Within PBEsol, Au on the Ni site (AuNi) in Ag3Cu2NiSn2 in P-4m2 (1 of 4 replaced) is found to have a near-Fermi-level density of states (DOS, window half-width ≈ 0.4 eV) of 0.326 states/eV per atom.

The (110) surface of K2NaCrH6 in Fm-3m (11.4 Å slab) was studied in HSE06, where its total magnetic moment per atom equals 0.30 μ_B/atom.

Hf4NiAl in P4/mcc was studied in HSE06 (remark: doubtful: it includes the strain energy of another functional's geometry), where its ΔE_f equals -0.26 eV atom⁻¹.

Within PBEsol, a neutral H interstitial in Nb6Mo5Mn in Immm (24-atom cell, from the pure elements) is found to have a defect formation energy of -0.25 eV.

The (100) surface of Ca4Sb2N in I4/mmm (11.8 Å slab) was studied in TM (remark: doubtful: it includes the strain energy of another functional's geometry), where its surface energy per unit area equals 0.86 J/m².

Na on the Pt site (NaPt) (site 1 of 2) in D024 TiPt3 (x_Na = 8.33%) was studied in PBEsol+DMFT, where its maximum dynamically screened moment of a d shell in the paramagnetic state equals 0.118 μB and its max. d-shell μ_inst equals 1.569 μB.

Within PBEsol, the (11-20) surface of SrHfP2 in R3m (9.6 Å slab) is found to have a surface energy per unit area of 1.11 J/m².

In3GaS4Te2 in Cm was studied in r2SCAN+SOC, where its near-Fermi-level density of states (DOS, window half-width ≈ 0.4 eV) equals 0.057 states/eV per atom.

Within HSE06, a neutral Zn monovacancy (VZn) (site 5 of 5) in Hg2Zn5Se2Te5 in P1 (relative to the pure elements, supercell of 28 atoms) (remark: doubtful: it includes the strain energy of another functional's geometry) is found to have a defect formation energy of 3.20 eV.

The (110) surface of Mg3TaPd4 in P4/mmm (6.2 Å slab) was studied in PBEsol, where its workfunction equals 4.15 eV.

The (110) surface of AuSb in Fm-3m (8.0 Å slab) was studied in BEEF-vdW, where its surface energy per unit area equals 0.53 J/m².

Within r2SCAN+D3(BJ), Sb substituting for S (site 2 of 7) in Ta3WS7Se in Cm (1 in 21) is found to have a substitution energy E_sub of 2.75 eV.

The (100) surface of Ti2Ta2Zn in Fmmm (5.2 Å slab) was studied in PBEsol, where its workfunction equals 3.77 eV.

Within PBEsol, a neutral Pt monovacancy (VPt) (site 1 of 4) in MnPt9Sn2 in P4/mmm (24-atom simulation cell) is found to have a near-Fermi-level density of states (DOS, window half-width ≈ 0.4 eV) of 0.695 states/eV per atom, a spin polarization near E_F of 28.21 %, a net spin magnetic moment per cell of 8.351 μB and a highest spin magnetic moment among all atomic sites of 3.788 μB.

Within r2SCAN+rVV10, a neutral O vacancy in a sheet of CaO4Cl2 (28-atom cell) (remark: doubtful) is found to have an ionization potential (IP) of 4.88 eV.

Within r2SCAN+rVV10, a neutral H interstitial in Fe5Ga3 in Cmmm (32-atom cell) is found to have a near-Fermi-level density of states (DOS, window half-width ≈ 0.4 eV) of 0.476 states/eV per atom, a spin polarization near E_F of -36.89 %, a net spin magnetic moment per cell of 51.69 μB and a highest spin magnetic moment among all atomic sites of 2.781 μB.

Within BEEF-vdW, Sc substituting for Co in D019 MoCo3 in P63/mmc (1 in 18) is found to have a near-Fermi-level density of states (DOS, window half-width ≈ 0.4 eV) of 0.996 states/eV per atom, a spin polarization near E_F of -0.63 %, a net spin magnetic moment per cell of 3.246 μB and a highest spin magnetic moment among all atomic sites of 0.419 μB.

Within r2SCAN+D3(BJ), Rh4Zn2SnSi in P4/mmm is found to have a near-Fermi-level density of states (DOS, window half-width ≈ 0.4 eV) of 0.299 states/eV per atom.

Sc4BiSe3 in Fmmm was studied in HSE12, where its theoretical band gap equals 0.00 eV.

Hf on the Ti site (HfTi) in TiRu2NiAl2 in P4mm (1 of 4 replaced) was studied in r2SCAN, where its near-Fermi-level density of states (DOS, window half-width ≈ 0.4 eV) equals 0.380 states/eV per atom.

Mg substituting for In (6-fold site) in Ni2AgIn in P-3m1 (1 in 9) was studied in HSEsol, where its near-Fermi-level density of states (DOS, window half-width ≈ 0.4 eV) equals 0.445 states/eV per atom.

A neutral Ta vacancy in TiTaWRu in P4mm (32-atom cell, from the pure elements) was studied in MACE-MPA-0 (machine-learned potential), where its defect formation energy equals 4.04 eV.

SnZrBr6 in C2/m was studied in rVV10, where its shear modulus (VRH average) equals 9.50 GPa, its Hill-averaged Young's modulus equals 24.70 GPa and its Poisson's ratio ν_H in the Hill approximation equals 0.299.

Within r2SCAN, AuBi2Sb in R-3m is found to have a near-Fermi-level density of states (DOS, window half-width ≈ 0.2 eV) of 0.458 states/eV per atom and a ⟨v_F⟩ of 12.21 10⁵ m/s.